Simulation summary

parallel bilayer of H-WTe2 on SnS2 in AbC BcB stacking, site letters run upward, cations lowercase and anions uppercase, layers constrained to equal in-plane lattice constants by DFT (LDA) (remark: not checked against measurements; rough, as the gap is nearly or fully closed) => energy relative to AbC AbA stacking -17.53 meV per unit cell, vertical separation between the closest atomic planes of neighboring layers 2.983 angstrom, potential step (top vacuum minus bottom vacuum) 280.4 mV, interlayer shear mode of rigid layers 22.2 1/cm, rigid-layer compressional mode frequency 32.4 1/cm